Relaxed structures from a DFT study of a Si vacancy near the interface of pseudomorphic Si0.5Ge0.5 on Si(001)

They can include metastable forms and reference structures, such as a clean host or a free molecule. Learned potentials proposed many of the starting structures, and made any amorphous part.

A periodic cell (Ge60Si179, charge +1, net moment 1 μB), relaxed in r2SCAN:
239
Lattice="12.174 0 0 0 12.174 0 0 0 33.1968" pbc="T T T"
Ge 7.914 0.608 0.701
Si 11.596 1.83 0.683
Si 3.052 3.039 0.732
Si 6.68 4.28 0.679
Ge 10.348 5.485 0.676
Ge 1.836 6.683 0.72
Si 5.466 7.978 0.694
Ge 9.12 9.173 0.712
Ge 0.632 10.322 0.707
Si 4.272 11.584 0.732
Ge 0.029 0.032 2.119
Si 3.658 1.222 2.116
Ge 7.254 2.466 2.116
Ge 11 3.639 2.107
Si 2.417 4.829 2.117
Ge 6.076 6.122 2.06
Ge 9.788 7.328 2.139
Si 1.231 8.508 2.131
Si 4.895 9.774 2.104
Si 8.484 10.973 2.136
Si 1.869 0.623 3.519
Si 5.449 1.8 3.524
Ge 9.132 3.05 3.528
Si 0.631 4.266 3.526
Ge 4.234 5.483 3.507
Ge 7.901 6.737 3.534
Si 11.64 7.888 3.526
Ge 3.061 9.156 3.516
Si 6.685 10.37 3.518
Ge 10.323 11.565 3.515
Si 6.083 0.005 4.908
Ge 1.227 2.435 4.949
Si 0.027 6.072 4.896
Si 3.65 7.312 4.909
Si 7.288 8.57 4.905
Ge 10.995 9.709 4.914
Si 2.469 11.011 4.911
Ge 9.728 1.219 4.998
Ge 4.865 3.626 4.95
Ge 8.499 4.88 4.971
Si 7.854 0.62 6.335
Ge 1.849 6.663 6.319
Ge 5.478 7.906 6.298
Ge 9.126 9.093 6.329
Ge 0.649 10.422 6.34
Si 4.27 11.6 6.285
Si 11.581 1.819 6.38
Si 3.041 3.058 6.371
Si 6.69 4.223 6.36
Ge 10.398 5.481 6.354
Si 7.267 2.417 7.725
Si 10.996 3.629 7.732
Ge 1.207 8.526 7.743
Ge 4.854 9.779 7.707
Ge 8.552 10.989 7.731
Si 0.011 0.041 7.791
Ge 3.66 1.217 7.752
Si 2.468 4.852 7.754
Ge 6.087 6.054 7.76
Si 9.724 7.282 7.764
Ge 9.135 3.014 9.085
Si 7.927 6.691 9.131
Si 10.386 11.546 9.147
Si 1.824 0.617 9.169
Si 5.488 1.862 9.153
Ge 0.635 4.238 9.164
Si 4.251 5.442 9.158
Ge 11.533 7.901 9.187
Ge 3.039 9.15 9.185
Ge 6.704 10.365 9.156
Si 4.839 3.638 10.544
Ge 8.524 4.868 10.524
Si 2.405 10.992 10.546
Ge 6.111 0.058 10.581
Ge 9.742 1.18 10.557
Si 1.272 2.415 10.58
Si 0.043 6.074 10.57
Ge 3.665 7.261 10.588
Ge 7.316 8.494 10.571
Si 10.92 9.749 10.561
Ge 0.59 10.355 11.948
Si 7.94 0.612 12.012
Ge 11.611 1.799 11.974
Si 3.058 3.044 11.969
Ge 6.676 4.215 11.958
Ge 10.381 5.483 11.953
Si 1.83 6.63 11.978
Si 5.496 7.877 11.976
Si 9.13 9.175 11.964
Ge 4.219 11.597 11.957
Ge 4.887 9.721 13.346
Si 3.652 1.251 13.362
Si 7.34 2.416 13.38
Ge 10.97 3.643 13.418
Si 2.443 4.842 13.38
Ge 6.068 6.069 13.416
Ge 9.697 7.331 13.37
Ge 1.219 8.471 13.355
Si 8.563 10.972 13.361
Si 12.162 12.145 13.393
Ge 1.832 0.607 14.755
Ge 5.488 1.822 14.779
Si 9.108 3.051 14.782
Si 0.645 4.259 14.777
Si 4.228 5.444 14.805
Si 7.916 6.652 14.797
Ge 11.544 7.923 14.82
Ge 3.068 9.069 14.804
Ge 6.737 10.369 14.772
Si 10.362 11.545 14.763
Ge 9.729 1.205 16.164
Ge 1.227 2.448 16.214
Si 4.873 3.657 16.185
Si 8.522 4.848 16.174
Ge 0.006 6.039 16.22
Si 3.664 7.244 16.207
Ge 7.322 8.484 16.191
Si 10.95 9.771 16.192
Ge 2.442 10.943 16.213
Si 6.092 12.169 16.196
Si 6.699 4.256 17.545
Si 7.896 0.587 17.572
Si 11.55 1.815 17.594
Si 3.093 3.043 17.592
Si 10.311 5.414 17.596
Si 1.854 6.681 17.587
Si 5.472 7.887 17.579
Si 9.164 9.119 17.57
Si 0.58 10.343 17.589
Si 4.301 11.563 17.585
Si 7.304 2.426 18.92
Si 2.442 4.853 18.947
Si 6.093 6.066 18.929
Si 9.755 7.281 18.921
Si 1.227 8.513 18.924
Si 4.879 9.733 18.936
Si 8.534 10.938 18.921
Si 12.163 0 18.952
Si 3.676 1.199 18.951
Si 10.917 3.591 18.991
Si 1.831 0.606 20.296
Si 5.518 1.828 20.327
Si 0.596 4.24 20.294
Si 4.266 5.47 20.297
Si 7.925 6.674 20.277
Si 11.587 7.88 20.279
Si 3.056 9.132 20.291
Si 6.735 10.335 20.307
Si 10.326 11.548 20.325
Si 9.075 2.947 20.387
Si 3.663 7.303 21.648
Si 7.327 8.496 21.645
Si 10.994 9.711 21.627
Si 2.469 10.964 21.642
Si 1.179 2.415 21.651
Si 4.856 3.651 21.664
Si 8.514 4.851 21.655
Si 0.008 6.071 21.653
Si 6.135 12.162 21.653
Si 9.612 1.072 21.789
Si 11.504 1.801 23.026
Si 3.014 3.041 23.011
Si 6.684 4.269 23.017
Si 10.344 5.483 23.003
Si 1.833 6.698 23.006
Si 5.488 7.923 23.002
Si 9.154 9.151 22.985
Si 0.633 10.356 23.005
Si 4.31 11.591 23.022
Si 8.557 11.082 24.182
Si 7.296 2.449 24.348
Si 0.022 0.007 24.37
Si 3.659 1.234 24.368
Si 10.95 3.658 24.367
Si 2.435 4.876 24.367
Si 6.085 6.103 24.372
Si 9.749 7.317 24.365
Si 1.232 8.53 24.361
Si 4.887 9.751 24.359
Si 6.745 10.44 25.625
Si 1.84 0.625 25.729
Si 5.49 1.845 25.713
Si 9.12 3.048 25.707
Si 0.606 4.274 25.722
Si 4.261 5.489 25.724
Si 7.919 6.717 25.715
Si 11.573 7.932 25.718
Si 3.056 9.146 25.719
Si 10.329 11.607 25.672
Si 7.331 8.583 27.026
Si 6.101 0.02 27.061
Si 9.738 1.234 27.074
Si 1.223 2.453 27.082
Si 4.877 3.669 27.082
Si 8.52 4.883 27.076
Si 0.003 6.104 27.083
Si 3.656 7.321 27.076
Si 10.94 9.766 27.053
Si 2.446 10.971 27.077
Si 7.914 0.627 28.436
Si 11.57 1.842 28.437
Si 3.05 3.062 28.442
Si 6.701 4.274 28.442
Si 10.349 5.492 28.438
Si 1.83 6.718 28.441
Si 5.496 7.951 28.4
Si 9.129 9.16 28.43
Si 0.604 10.378 28.418
Si 4.275 11.58 28.429
Si 0.013 0.019 29.798
Si 3.661 1.232 29.794
Si 7.305 2.446 29.807
Si 10.963 3.666 29.801
Si 2.445 4.892 29.8
Si 6.094 6.117 29.778
Si 9.731 7.323 29.791
Si 1.212 8.552 29.788
Si 4.877 9.753 29.783
Si 8.523 10.98 29.802
Si 11.562 7.935 31.143
Si 3.05 9.151 31.148
Si 1.845 0.618 31.167
Si 5.473 1.843 31.168
Si 9.137 3.051 31.16
Si 0.625 4.269 31.158
Si 4.272 5.506 31.159
Si 7.904 6.715 31.156
Si 6.69 10.364 31.155
Si 10.36 11.587 31.152
Si 6.062 0.005 32.519
Si 9.772 1.234 32.524
Si 1.242 2.447 32.532
Si 4.855 3.669 32.533
Si 8.491 4.871 32.506
Si 0.008 6.106 32.488
Si 3.669 7.336 32.519
Si 7.283 8.538 32.517
Si 10.958 9.759 32.503
Si 2.477 10.971 32.529

A periodic cell (Ge60Si179, charge +1, net moment 1 μB), relaxed in r2SCAN:
239
Lattice="12.174 0 0 0 12.174 0 0 0 33.1968" pbc="T T T"
Ge 7.908 0.603 0.698
Si 11.59 1.827 0.68
Si 3.042 3.03 0.735
Si 6.673 4.273 0.678
Ge 10.343 5.479 0.673
Ge 1.83 6.677 0.721
Si 5.46 7.971 0.694
Ge 9.115 9.169 0.708
Ge 0.624 10.317 0.706
Si 4.264 11.578 0.732
Ge 0.022 0.028 2.116
Si 3.65 1.214 2.117
Ge 7.248 2.459 2.115
Ge 10.994 3.635 2.106
Si 2.411 4.823 2.117
Ge 6.071 6.115 2.058
Ge 9.783 7.323 2.135
Si 1.225 8.503 2.13
Si 4.889 9.768 2.103
Si 8.479 10.968 2.132
Si 1.861 0.615 3.519
Si 5.444 1.794 3.522
Ge 9.126 3.044 3.526
Si 0.625 4.26 3.526
Ge 4.229 5.477 3.505
Ge 7.897 6.732 3.531
Si 11.633 7.882 3.524
Ge 3.055 9.15 3.515
Si 6.681 10.365 3.515
Ge 10.317 11.56 3.512
Si 6.079 -0.001 4.905
Ge 1.221 2.428 4.947
Ge 4.861 3.62 4.947
Si 0.022 6.067 4.894
Si 3.646 7.306 4.907
Si 7.284 8.564 4.902
Ge 10.991 9.703 4.911
Si 2.464 11.004 4.91
Ge 9.723 1.214 4.996
Ge 8.495 4.874 4.968
Si 7.85 0.613 6.332
Ge 1.844 6.658 6.317
Ge 5.474 7.9 6.294
Ge 9.121 9.087 6.326
Ge 0.643 10.415 6.338
Si 4.265 11.593 6.282
Si 11.575 1.812 6.379
Si 3.036 3.052 6.367
Si 6.686 4.217 6.356
Ge 10.393 5.475 6.351
Ge 3.656 1.212 7.747
Si 7.263 2.411 7.721
Si 10.991 3.623 7.73
Ge 1.203 8.52 7.741
Ge 4.851 9.773 7.704
Ge 8.549 10.983 7.727
Si 0.006 0.032 7.79
Si 2.463 4.846 7.751
Ge 6.085 6.048 7.756
Si 9.721 7.276 7.761
Si 5.485 1.856 9.148
Ge 9.131 3.008 9.082
Si 7.925 6.685 9.128
Si 10.38 11.538 9.147
Si 1.82 0.613 9.163
Ge 0.63 4.232 9.161
Si 4.248 5.436 9.152
Ge 11.53 7.895 9.185
Ge 3.036 9.145 9.182
Ge 6.701 10.359 9.152
Si 4.837 3.633 10.538
Ge 8.521 4.86 10.523
Si 2.404 10.99 10.539
Ge 6.109 0.052 10.576
Ge 9.739 1.175 10.554
Si 1.267 2.409 10.575
Si 0.039 6.068 10.568
Ge 3.664 7.254 10.582
Ge 7.314 8.487 10.568
Si 10.915 9.74 10.562
Ge 0.588 10.356 11.94
Si 7.937 0.606 12.008
Ge 11.607 1.795 11.973
Si 3.057 3.037 11.96
Ge 6.672 4.208 11.955
Ge 10.38 5.476 11.953
Si 1.829 6.625 11.971
Si 5.494 7.87 11.971
Si 9.124 9.164 11.967
Ge 4.218 11.592 11.951
Ge 1.222 8.474 13.339
Ge 4.888 9.714 13.339
Si 3.652 1.246 13.355
Si 7.336 2.411 13.377
Ge 10.97 3.638 13.42
Si 2.442 4.833 13.37
Ge 6.062 6.061 13.414
Ge 9.691 7.316 13.376
Si 8.561 10.966 13.358
Si 12.159 12.143 13.391
Ge 1.834 0.603 14.745
Ge 5.487 1.815 14.775
Si 9.102 3.05 14.781
Si 0.653 4.256 14.774
Si 4.222 5.434 14.8
Si 7.902 6.635 14.806
Ge 11.547 7.932 14.799
Ge 3.068 9.064 14.794
Ge 6.735 10.363 14.767
Si 10.356 11.545 14.761
Ge 9.722 1.207 16.162
Ge 1.238 2.44 16.211
Si 4.872 3.645 16.188
Si 8.507 4.827 16.194
Ge 0.016 6.056 16.193
Si 3.661 7.236 16.198
Ge 7.319 8.479 16.19
Si 10.949 9.77 16.183
Ge 2.448 10.939 16.202
Si 6.088 12.162 16.195
Si 7.887 0.584 17.574
Si 11.553 1.822 17.574
Si 3.105 3.033 17.603
Si 6.676 4.219 17.58
Si 10.324 5.447 17.557
Si 1.852 6.686 17.583
Si 5.466 7.877 17.566
Si 9.158 9.125 17.564
Si 0.585 10.343 17.567
Si 4.298 11.552 17.581
Si 10.94 3.641 18.927
Si 2.446 4.852 18.941
Si 6.094 6.061 18.929
Si 9.754 7.293 18.912
Si 1.223 8.52 18.922
Si 4.889 9.721 18.93
Si 8.514 10.94 18.924
Si 12.161 12.171 18.921
Si 3.692 1.176 18.976
Si 7.268 2.363 18.987
Si 1.814 0.609 20.273
Si 9.112 3.037 20.284
Si 0.598 4.256 20.28
Si 4.268 5.467 20.289
Si 7.924 6.691 20.269
Si 11.575 7.903 20.278
Si 3.056 9.134 20.276
Si 6.71 10.33 20.285
Si 10.336 11.559 20.279
Si 5.473 1.735 20.437
Si 9.668 1.194 21.627
Si 1.188 2.428 21.636
Si 8.514 4.868 21.64
Si 0.004 6.085 21.642
Si 3.664 7.305 21.641
Si 7.325 8.521 21.631
Si 10.986 9.745 21.629
Si 2.508 10.989 21.622
Si 4.858 3.633 21.67
Si 4.378 11.697 22.905
Si 7.817 0.619 22.976
Si 11.519 1.824 22.998
Si 3.005 3.068 23.011
Si 6.683 4.29 23.008
Si 10.342 5.487 22.994
Si 1.829 6.71 22.996
Si 5.492 7.938 22.989
Si 9.15 9.139 22.99
Si 0.65 10.373 22.989
Si 12.168 0.01 24.343
Si 3.664 1.245 24.336
Si 7.266 2.444 24.345
Si 1.23 8.545 24.346
Si 4.915 9.82 24.279
Si 8.481 10.968 24.317
Si 10.941 3.66 24.353
Si 2.421 4.894 24.366
Si 6.083 6.116 24.365
Si 9.745 7.315 24.357
Si 1.825 0.622 25.701
Si 5.463 1.852 25.73
Si 9.122 3.043 25.71
Si 0.596 4.279 25.718
Si 4.256 5.498 25.717
Si 7.916 6.712 25.719
Si 11.571 7.933 25.712
Si 3.067 9.187 25.667
Si 6.694 10.362 25.717
Si 10.329 11.59 25.693
Si 3.66 7.346 27.047
Si 6.082 0.016 27.073
Si 9.729 1.226 27.074
Si 1.22 2.454 27.066
Si 4.864 3.677 27.086
Si 8.51 4.875 27.072
Si 12.169 6.107 27.078
Si 7.302 8.534 27.078
Si 10.94 9.757 27.061
Si 2.439 10.978 27.059
Si 7.904 0.619 28.439
Si 11.569 1.837 28.429
Si 3.04 3.062 28.439
Si 6.693 4.271 28.445
Si 10.342 5.487 28.433
Si 1.831 6.73 28.42
Si 5.473 7.925 28.43
Si 9.123 9.148 28.438
Si 0.604 10.372 28.416
Si 4.257 11.582 28.433
Si 0.01 0.015 29.792
Si 3.647 1.232 29.796
Si 7.297 2.44 29.807
Si 10.958 3.662 29.794
Si 2.439 4.898 29.788
Si 6.077 6.098 29.796
Si 9.724 7.314 29.794
Si 1.212 8.548 29.785
Si 4.864 9.749 29.786
Si 8.516 10.973 29.803
Si 0.62 4.271 31.149
Si 11.558 7.927 31.14
Si 10.355 11.583 31.148
Si 1.835 0.616 31.169
Si 5.464 1.838 31.168
Si 9.132 3.046 31.156
Si 4.258 5.491 31.169
Si 7.896 6.708 31.159
Si 3.043 9.146 31.153
Si 6.681 10.359 31.154
Si 6.054 0 32.518
Si 9.766 1.23 32.521
Si 1.235 2.448 32.529
Si 4.844 3.658 32.539
Si 8.485 4.864 32.505
Si 0.003 6.101 32.486
Si 3.662 7.329 32.521
Si 7.276 8.533 32.516
Si 10.953 9.754 32.498
Si 2.468 10.967 32.53

A periodic cell (Ge60Si179, charge +2), relaxed in r2SCAN:
239
Lattice="12.174 0 0 0 12.174 0 0 0 33.1968" pbc="T T T"
Ge 7.911 0.591 0.695
Si 11.591 1.814 0.679
Si 3.046 3.018 0.734
Si 6.676 4.261 0.676
Ge 10.347 5.466 0.672
Ge 1.835 6.666 0.72
Si 5.467 7.959 0.693
Ge 9.118 9.157 0.706
Ge 0.629 10.306 0.702
Si 4.27 11.568 0.729
Ge 0.025 0.016 2.114
Si 3.653 1.202 2.115
Ge 7.25 2.448 2.111
Ge 10.996 3.623 2.103
Si 2.415 4.812 2.114
Ge 6.075 6.104 2.057
Ge 9.785 7.312 2.133
Si 1.228 8.493 2.126
Si 4.893 9.757 2.099
Si 8.48 10.956 2.129
Si 1.863 0.607 3.515
Si 5.446 1.786 3.52
Ge 9.128 3.036 3.522
Si 0.628 4.252 3.522
Ge 4.231 5.469 3.502
Ge 7.9 6.723 3.528
Si 11.636 7.874 3.519
Ge 3.058 9.142 3.51
Si 6.682 10.356 3.512
Ge 10.319 11.551 3.508
Ge 1.224 2.421 4.942
Ge 4.862 3.613 4.944
Si 0.022 6.059 4.889
Si 3.645 7.298 4.902
Si 7.284 8.556 4.898
Ge 10.991 9.695 4.906
Si 2.465 10.996 4.906
Si 6.08 12.166 4.902
Ge 9.725 1.206 4.99
Ge 8.495 4.866 4.964
Si 7.851 0.61 6.327
Ge 10.393 5.469 6.346
Ge 1.843 6.651 6.311
Ge 5.473 7.895 6.289
Ge 9.121 9.082 6.321
Ge 0.643 10.41 6.332
Si 4.266 11.589 6.278
Si 11.577 1.808 6.372
Si 3.037 3.048 6.363
Si 6.686 4.212 6.354
Ge 3.657 1.208 7.743
Si 7.265 2.407 7.717
Si 10.991 3.619 7.724
Si 2.461 4.841 7.746
Ge 1.2 8.513 7.734
Ge 4.85 9.768 7.697
Ge 8.55 10.98 7.72
Si 0.009 0.031 7.781
Ge 6.078 6.043 7.752
Si 9.717 7.269 7.755
Si 5.484 1.856 9.143
Ge 9.132 3.006 9.078
Si 7.92 6.683 9.12
Ge 6.699 10.358 9.143
Si 10.382 11.539 9.135
Si 1.82 0.613 9.158
Ge 0.629 4.229 9.157
Si 4.243 5.434 9.151
Ge 11.526 7.89 9.178
Ge 3.032 9.143 9.172
Ge 9.742 1.171 10.548
Si 4.834 3.631 10.535
Ge 8.513 4.859 10.514
Si 10.915 9.743 10.546
Si 2.404 10.989 10.53
Ge 6.11 0.052 10.567
Si 1.267 2.409 10.573
Si 0.032 6.064 10.564
Ge 3.655 7.257 10.576
Ge 7.311 8.487 10.557
Ge 10.37 5.472 11.946
Si 9.126 9.171 11.949
Ge 0.585 10.356 11.932
Ge 4.215 11.595 11.942
Si 7.936 0.607 12
Ge 11.607 1.792 11.971
Si 3.053 3.041 11.96
Ge 6.669 4.209 11.951
Si 1.821 6.628 11.969
Si 5.49 7.873 11.958
Si 3.648 1.246 13.348
Ge 1.207 8.48 13.338
Ge 4.886 9.718 13.324
Si 8.557 10.967 13.346
Si 7.332 2.409 13.371
Ge 10.956 3.631 13.415
Si 2.436 4.843 13.366
Ge 6.059 6.068 13.401
Ge 9.693 7.328 13.354
Si 12.165 12.136 13.391
Ge 1.839 0.601 14.752
Ge 5.479 1.824 14.766
Si 9.089 3.042 14.784
Si 0.637 4.261 14.755
Si 4.224 5.446 14.792
Si 7.912 6.649 14.775
Ge 11.531 7.938 14.81
Ge 3.068 9.067 14.785
Ge 6.732 10.367 14.758
Si 10.349 11.542 14.757
Ge 9.723 1.189 16.171
Ge 1.218 2.452 16.186
Si 4.863 3.659 16.169
Si 8.518 4.855 16.159
Ge 0.015 6.059 16.184
Si 3.656 7.252 16.193
Ge 7.318 8.481 16.172
Si 10.934 9.786 16.198
Ge 2.455 10.922 16.209
Si 6.079 12.165 16.179
Si 6.692 4.259 17.521
Si 10.329 5.448 17.548
Si 7.855 0.571 17.591
Si 11.546 1.821 17.574
Si 3.076 3.043 17.563
Si 1.858 6.686 17.577
Si 5.48 7.895 17.573
Si 9.12 9.131 17.594
Si 0.584 10.342 17.577
Si 4.325 11.548 17.605
Si 3.649 1.204 18.918
Si 7.296 2.44 18.902
Si 10.945 3.647 18.925
Si 2.449 4.855 18.928
Si 6.093 6.066 18.91
Si 9.769 7.294 18.905
Si 1.239 8.518 18.91
Si 4.925 9.714 18.946
Si 12.148 12.168 18.918
Si 8.47 10.933 18.963
Si 7.909 6.746 20.245
Si 1.814 0.596 20.278
Si 5.492 1.782 20.263
Si 9.112 3.062 20.272
Si 0.61 4.254 20.274
Si 4.279 5.451 20.28
Si 11.587 7.908 20.28
Si 3.085 9.13 20.286
Si 10.303 11.564 20.297
Si 9.737 1.24 21.641
Si 1.218 2.429 21.633
Si 4.881 3.623 21.648
Si 8.516 4.903 21.635
Si 0.009 6.081 21.636
Si 3.655 7.284 21.634
Si 7.285 8.596 21.576
Si 10.965 9.739 21.631
Si 2.437 10.949 21.633
Si 6.12 12.145 21.632
Si 7.929 0.588 22.987
Si 11.57 1.83 22.997
Si 3.046 3.032 22.99
Si 6.703 4.264 22.986
Si 10.349 5.487 22.988
Si 1.83 6.689 22.998
Si 5.48 7.95 22.955
Si 9.112 9.164 22.96
Si 0.613 10.346 22.998
Si 4.283 11.535 22.969
Si 3.671 1.214 24.341
Si 7.3 2.434 24.349
Si 6.103 6.104 24.334
Si 9.722 7.311 24.334
Si 0.001 0 24.354
Si 10.958 3.657 24.353
Si 2.44 4.865 24.353
Si 1.219 8.519 24.353
Si 4.871 9.736 24.362
Si 8.529 10.956 24.369
Si 1.838 0.602 25.702
Si 5.485 1.819 25.709
Si 9.139 3.033 25.708
Si 0.612 4.264 25.712
Si 4.268 5.489 25.697
Si 7.915 6.7 25.709
Si 11.556 7.923 25.702
Si 3.041 9.128 25.715
Si 6.699 10.344 25.718
Si 10.358 11.565 25.724
Si 9.745 1.216 27.082
Si 1.228 2.437 27.066
Si 4.88 3.658 27.063
Si 8.52 4.862 27.067
Si 12.167 6.091 27.067
Si 3.651 7.303 27.071
Si 7.305 8.519 27.079
Si 10.958 9.738 27.082
Si 2.438 10.958 27.072
Si 6.091 12.171 27.077
Si 7.915 0.606 28.438
Si 11.58 1.824 28.433
Si 3.052 3.049 28.425
Si 6.7 4.254 28.435
Si 10.349 5.471 28.431
Si 1.823 6.7 28.431
Si 5.477 7.904 28.431
Si 9.129 9.128 28.441
Si 0.616 10.35 28.434
Si 4.263 11.564 28.433
Si 0.015 0.001 29.797
Si 3.656 1.22 29.791
Si 7.303 2.426 29.803
Si 10.965 3.648 29.796
Si 2.439 4.873 29.791
Si 6.082 6.079 29.794
Si 9.731 7.296 29.795
Si 1.222 8.528 29.796
Si 4.87 9.732 29.786
Si 8.522 10.957 29.802
Si 11.564 7.912 31.143
Si 10.36 11.569 31.149
Si 1.842 0.605 31.166
Si 5.47 1.825 31.165
Si 9.136 3.033 31.154
Si 0.624 4.251 31.154
Si 4.261 5.476 31.166
Si 7.902 6.689 31.157
Si 3.052 9.129 31.157
Si 6.688 10.345 31.152
Si 9.768 1.217 32.519
Si 1.238 2.431 32.532
Si 4.847 3.644 32.537
Si 8.489 4.85 32.505
Si 0.008 6.087 32.488
Si 3.67 7.314 32.522
Si 7.281 8.518 32.513
Si 10.957 9.741 32.497
Si 2.475 10.955 32.527
Si 6.059 12.161 32.515
